DFT results

| Crystal | Space group | Case | Theory | Energy cost of the most favourable interchange of two atoms of different species [eV] |
|---|---|---|---|---|
| Fe-Ni compound Fe7Ni | #229 | - | DFT-r2SCAN | 0.02 |
| ordered ZnSn0.5Si0.5N2 | #7 | elements: metals | DFT-r2SCAN | 0.90 |
| eta2-CuAl | #12 | - | r2SCAN+rVV10 | 0.71 |
| chalcopyrite silver aluminum disulfide | - | - | DFT-r2SCAN | 2.16 |